Calculated properties

Q: What does ωB97X-D3(BJ) give for gaseous SiHFBrI⁺ (doublet, cation of: bromofluoroiodosilane)?
A: The spin population (Hirshfeld) of the hydrogen atom is 0.00, the spin population (Hirshfeld) of the fluorine atom is 0.00, the spin population (Hirshfeld) of the bromine atom is 0.28 and the spin population (Hirshfeld) of the iodine atom is 0.71.

Task: estimate the ωB97X-D3(BJ) result for gaseous SiHCl2Br⁺ (doublet, cation of: bromodichlorosilane).
Answer: spin population (Hirshfeld) of the hydrogen atom 0.00, min. Hirshfeld spin on one Cl atom 0.00, maximum Hirshfeld net spin (α − β) at any one chlorine centre 0.31 and spin population (Hirshfeld) of the bromine atom 0.68